compound  symmetry  case  functional  result
Ga<sub>3</sub>In<sub>3</sub>SeS<sub>2</sub>Te<sub>3</sub>  P1  -  rVV10  volume 29.1 Å³/atom
CdIn<sub>2</sub>F<sub>4</sub>  I4/mmm  +3.6% equibiaxial strain in (001)  r2SCAN+rVV10  volume 16.9 Å³/atom
TlK<sub>3</sub>Br<sub>4</sub>  Pm-3m  -  GGA-PBEsol  birefringence (extraordinary less ordinary index) 0.000
CsKSb2SSe3  P1  -  GGA-PBEsol  shear modulus (Hill average) 5.72 GPa; Young's modulus (Hill average) 14.70 GPa; highest zone-centre vibration of the computed cell 317.6 cm⁻¹; energy of mixing from K2Sb2SSe3 and Cs2Sb2SSe3 in the P1 structure 18.54 meV/atom; Poisson's ratio (Hill average) 0.286; longitudinal speed of sound in a polycrystal 2.181 km/s